[optB86b-vdW] MgWPt2 intermetallic in P4/mmm, silver at the magnesium position (AgMg), on 1 of 8 sublattice sites: density of states within about 0.4 eV of the Fermi energy = 0.495 states/eV per atom
[DFT-PBEsol] cesium magnesium lead phosphide (Cs2MgPbP2) in P-4m2: density of states within about 0.4 eV of the Fermi energy = 0.216 states/eV per atom
[DFT (LDA)] Sc4PS4 in I4/m, neutral Sc vacancy, 36-atom cell: density of states within about 0.4 eV of the Fermi energy = 0.203 states/eV per atom
[rMS-RPBEl] MgLa3Ag4 in P4/mmm, neutral Mg-on-La antisite (12-fold site), 32-atom cell: density of states within about 0.4 eV of the Fermi energy = 0.847 states/eV per atom